According to transition-state theory on r2SCAN+rVV10 (no better than guessing on published processes), the initial uptake of bis(tert-butylimido)bis(dimethylamido)molybdenum with no inhibitor on bare Mo(110) vs. hydroxylated m-ZrO2(-111), σ(μ-OH) = 4.5 nm⁻² (P_prec = 10 Pa) (remark: this method missed its lab check on sticking probabilities; first steps on ideal surfaces, not a film's selectivity; this approach missed its lab check on selectivity; uptake on Mo(110) may be too high) has a base-10 logarithm of the uptake rate on Mo(110) relative to ZrO2 at 150 °C of 0.0, a base-10 logarithm of the uptake rate on Mo(110) relative to ZrO2 at 250 °C of 0.0 and a base-10 logarithm of the uptake rate on Mo(110) relative to ZrO2 at 350 °C of 0.2.